Q: What does rev-vdW-DF2 give for the reaction MoO2(acac)2* → MoO(acac)2* + O* on Mo(321) precovered with 5.4 CH3 per nm² (1.67 nm² cell, acac: acetylacetonate) (remark: the barrier may be far too high, as the path may not begin at the reactant's lowest pose; the layer rearranges into a higher form than its reference, and a lower one may exist; the search may have missed a lower arrangement of the layer)?
A: The r(Mo···O) of the scissile bond in the transition structure is 2.54 Å, the modulus of the imaginary harmonic frequency of the transition structure on a rigid slab is 80 cm-1, the net Bader charge of the adsorbate at the transition state is -2.66 e and the ΔZPE‡ (forward) is 0.03 eV.